First-principles data

With r2SCAN, we obtain for Rb3(CO3)F (R-3c, No. 167) a rms displacement at 298 K (Rb, c) of 0.168 Å, a rms displacement at 298 K (Rb, perpendicular to c) of 0.157 Å, a rms displacement at 298 K (C, c) of 0.131 Å, a rms displacement at 298 K (C, perpendicular to c) of 0.144 Å, a rms displacement at 298 K (O, c) of 0.226 Å and a rms displacement at 298 K (O, perpendicular to c) of 0.153 Å.
With r2SCAN+rVV10, we obtain for (H3O)Nd(SO4)2 (P21/c, No. 14) a rms displacement at 298 K (S, a) of 0.092 Å, a rms displacement at 298 K (S, b) of 0.080 Å, a rms displacement at 298 K (S, c) of 0.082 Å, a rms displacement at 298 K (O, a) of 0.119 Å, a rms displacement at 298 K (O, b) of 0.114 Å and a rms displacement at 298 K (O, c) of 0.112 Å.
Calculations on La4N2S3 (C2/c, No. 15) with r2SCAN yield a rms displacement at 298 K (La, a) of 0.080 Å, a rms displacement at 298 K (La, b) of 0.078 Å, a rms displacement at 298 K (La, c) of 0.092 Å, a rms displacement at 298 K (N, a) of 0.088 Å, a rms displacement at 298 K (N, b) of 0.086 Å and a rms displacement at 298 K (N, c) of 0.095 Å.
Calculations on BaZrSi2O7 (P21/c) with r2SCAN yield a rms displacement at 298 K (Si, a) of 0.065 Å, a rms displacement at 298 K (Si, b) of 0.070 Å, a rms displacement at 298 K (Si, c) of 0.066 Å, a rms displacement at 298 K (O, a) of 0.093 Å, a rms displacement at 298 K (O, b) of 0.091 Å and a rms displacement at 298 K (O, c) of 0.090 Å.
Calculations on Bi2ScInO6 (R3, No. 146) with r2SCAN yield a rms displacement at 298 K (O, c) of 0.096 Å and a rms displacement at 298 K (O, perpendicular to c) of 0.094 Å.
With r2SCAN, we obtain for SbO(AsO4) (P212121, No. 19) a rms displacement at 298 K (O, a) of 0.096 Å, a rms displacement at 298 K (O, b) of 0.090 Å and a rms displacement at 298 K (O, c) of 0.099 Å.
Calculations on Ta3AlC2 (P63/mmc) with r2SCAN yield a rms displacement at 298 K (Ta, c) of 0.049 Å, a rms displacement at 298 K (Ta, perpendicular to c) of 0.046 Å, a rms displacement at 298 K (Al, c) of 0.057 Å, a rms displacement at 298 K (Al, perpendicular to c) of 0.085 Å, a rms displacement at 298 K (C, c) of 0.058 Å and a rms displacement at 298 K (C, perpendicular to c) of 0.056 Å.
Calculations on Sr4CrMoO8 (C2/m, No. 12) with r2SCAN+U yield a rms displacement at 298 K (Sr, a) of 0.083 Å, a rms displacement at 298 K (Sr, b) of 0.067 Å, a rms displacement at 298 K (Sr, c) of 0.083 Å, a rms displacement at 298 K (Cr, a) of 0.052 Å, a rms displacement at 298 K (Cr, b) of 0.063 Å and a rms displacement at 298 K (Cr, c) of 0.052 Å.
Calculations on CoGeRuO6 (P-31c, No. 163) with r2SCAN+U yield a rms displacement at 298 K (O, c) of 0.074 Å and a rms displacement at 298 K (O, perpendicular to c) of 0.070 Å.
Calculations on Cs4Pa3O10 (I4/mmm, No. 139) with r2SCAN yield a rms displacement at 298 K (Cs, c) of 0.103 Å, a rms displacement at 298 K (Cs, perpendicular to c) of 0.105 Å, a rms displacement at 298 K (Pa, c) of 0.065 Å, a rms displacement at 298 K (Pa, perpendicular to c) of 0.060 Å, a rms displacement at 298 K (O, c) of 0.102 Å and a rms displacement at 298 K (O, perpendicular to c) of 0.104 Å.
With r2SCAN+rVV10, we obtain for Cs5As2Br12 (R-3m, No. 166) a rms displacement at 298 K (Cs, c) of 0.179 Å, a rms displacement at 298 K (Cs, perpendicular to c) of 0.191 Å, a rms displacement at 298 K (As, c) of 0.150 Å, a rms displacement at 298 K (As, perpendicular to c) of 0.143 Å, a rms displacement at 298 K (Br, c) of 0.176 Å and a rms displacement at 298 K (Br, perpendicular to c) of 0.169 Å.
With r2SCAN, we obtain for PbCdOCl2 (P21/c) a rms displacement at 298 K (O, a) of 0.124 Å, a rms displacement at 298 K (O, b) of 0.125 Å, a rms displacement at 298 K (O, c) of 0.106 Å, a rms displacement at 298 K (Cl, a) of 0.147 Å, a rms displacement at 298 K (Cl, b) of 0.155 Å and a rms displacement at 298 K (Cl, c) of 0.149 Å.
With r2SCAN+U, we obtain for α-Co2P2O7 (P21/c, No. 14) a rms displacement at 298 K (Co, a) of 0.074 Å, a rms displacement at 298 K (Co, b) of 0.071 Å, a rms displacement at 298 K (Co, c) of 0.088 Å, a rms displacement at 298 K (P, a) of 0.063 Å, a rms displacement at 298 K (P, b) of 0.066 Å and a rms displacement at 298 K (P, c) of 0.067 Å.
With r2SCAN+rVV10, we obtain for AgZn2InTe4 (I-42m, No. 121) a rms displacement at 298 K (Te, c) of 0.118 Å and a rms displacement at 298 K (Te, perpendicular to c) of 0.117 Å.
With r2SCAN, we obtain for AgScSnS4 (Imma, No. 74) a rms displacement at 298 K (Sn, a) of 0.108 Å, a rms displacement at 298 K (Sn, b) of 0.089 Å, a rms displacement at 298 K (Sn, c) of 0.099 Å, a rms displacement at 298 K (S, a) of 0.102 Å, a rms displacement at 298 K (S, b) of 0.095 Å and a rms displacement at 298 K (S, c) of 0.100 Å.
With r2SCAN, we obtain for Mg3Se2S (Immm) a rms displacement at 298 K (S, a) of 0.085 Å, a rms displacement at 298 K (S, b) of 0.091 Å and a rms displacement at 298 K (S, c) of 0.085 Å.